Computed values

| Formula | Functional | Remark | Migration energy of the Ru–vacancy pair on Mo sites along [1-10] [eV] | Migration energy of the Ru–vacancy pair on Mo sites along [11-1] [eV] |
|---|---|---|---|---|
| Ru GB diffusion in bcc Mo (along the Σ3(112)[1-10] STGB) | RPBE | the same calculation in r2SCAN missed its lab check | 1.28 | 1.31 |